DFT results

## Zn2O(SO4) (space group C2/m), (001) surface plane, terminated by O over S
r²SCAN results
surface energy: 0.46 J/m2

## WMn2B4 (space group Immm), (011) surface, ending in B over B and Mn
r²SCAN results
surface energy: 2.78 J/m2